crystal; system; theory; remark; quadrupole coupling constant of ⁶⁷Zn [MHz]; Voronoi spin population of the atom [electrons]
zincite (OZn); Mg_Zn-Sn_Zn associate, charge +1, spin 1/2, about Cs symmetry, nucleus: Zn with 4 O at 1.94 to 2.04 Å, 3.31 Å from the atom with the most spin, mean of 2 alike; r²SCAN on HSE06 geometries; probably depends on the cell's size; 14.1; 0.010